DFT results

ordered AlSb0.5As0.5 in F-43m, cubic by HSE06 → calculated band gap 1.24 eV
ordered CdSe0.25Te0.75 in R3m, rhombohedral, at 4 GPa by PBEsol → calculated band gap 0.54 eV
hafnium ruthenium nitride (HfRu5N6) in P-6m2, hexagonal by PBEsol → calculated band gap 0.00 eV
SrPbAsI in Pmm2, orthorhombic by HSE06 → calculated band gap 0.70 eV